First-principles data

| Compound | System | Functional | Shortest bond length Rh-Rh [Å] | Longest bond length Rh-Rh [Å] | Bond length Rh-N (to the adsorbate) [Å] |
|---|---|---|---|---|---|
| clean (111) surface of rhodium | surface Rh atom (bonded to 9 Rh, and to N of the adsorbate; 0.1 Å above the adsorbate-free surface's top heavy atom; one of 3 alike) beside intact adsorbed NO, surface coverage 1.01 nm⁻² | r2SCAN+rVV10 | 2.65 | 2.75 | 2.01 |